Simulation summary

Q: What does HSE06 give for tetragonal Gd$_{2}$O$_{2}$Te (gadolinium oxytelluride) (No. 139)?
A: The calculated energy band gap is 2.00 eV.

Q: What does HSE06 give for orthorhombic cesium sodium telluride Cs$_{3}$NaTe$_{2}$ (No. 72)?
A: The calculated energy band gap is 2.64 eV.